Computed values

Crystal, Space group, System, Method, Remark, Result
CuAgS4O10, P-1, -, r²SCAN+D3(BJ), doubtful: it relaxed to a cell whose proportions differ from the given one's by over 8%, theoretical direct band gap 0.181 eV
ScNiAs, F-43m, "biaxial ε_∥ = -1%, (001) plane", DFT-r2SCAN, without LO-TO splitting, maximum zone-center phonon frequency (no LO-TO splitting) 277 cm⁻¹
Al2BPAs2, P3m1, under 6 GPa pressure, DFT-HSE06, -, theoretical bandgap energy 1.27 eV
Cr2FeAl, Pmmm, "+2.4% biaxial strain in the (001) plane, other dimensions held", PET-OMat-S (machine-learned potential), -, wavenumber of the lowest-lying optical phonon at the Brillouin zone centre (negative if imaginary) 143.1 cm⁻¹
Rb2KInI2Br2, P2/m, -, PET-OMat-S (machine-learned potential), -, transverse sound velocity v_t of the polycrystalline aggregate 1.286 km s⁻¹; Debye temperature from elastic constants 120.2 K
Hf3S4Se2, P3m1, -, rVV10, -, volume per atom 23.7 Å^3/atom
Sr2ZnO2I2, C2/m, -, DFT-PBEsol, -, G_Hill 16.97 GPa; isotropic Young's modulus in the Voigt–Reuss–Hill (VRH) scheme 43.99 GPa; Poisson's ratio (Hill) 0.296; longitudinal sound speed in the polycrystalline material 3.352 km s⁻¹; transverse sound velocity v_t of the polycrystalline aggregate 1.804 km s⁻¹
NbO, Pm-3m, -1% uniaxial strain along [111], WC, -, density of states within about 0.2 eV of the Fermi energy 0.377 states/eV per atom; energy relative to the unstrained structure 1.209 meV/atom; uniaxial normal stress (compression negative) -3.085 GPa
Ga5As4Sb, Imm2, -, r²SCAN+D3(BJ), -, formation enthalpy -0.38 eV/atom
Fe2Ge, P63/mmc, -, DFT-HSE06, -, theoretical bandgap energy 0.00 eV
Al3SbAs2, I-4m2, -, PET-OMat-S (machine-learned potential), without LO-TO splitting, maximum zone-center phonon frequency (no LO-TO splitting) 360 cm⁻¹
TaCoGe, P4/nmm, -, DFT-PBEsol, -, volume per atom 13.8 Å^3/atom
Hg2ZnSeTe2, Imm2, -, DFT-r2SCAN, -, wavenumber of the lowest-lying optical phonon at the Brillouin zone centre (negative if imaginary) 14.62 cm⁻¹
KHI2, R-3m, -, WC, -, wavenumber of the lowest-lying optical phonon at the Brillouin zone centre (negative if imaginary) 38.19 cm⁻¹
Ba2TaNbO6, Fm-3m, -, PET-OMAD-S (machine-learned potential), -, bulk modulus B 183 GPa
Ba3Ti2O7, Fmm2, -, DFT-PBEsol, without LO-TO splitting, maximum zone-center phonon frequency (no LO-TO splitting) 610 cm⁻¹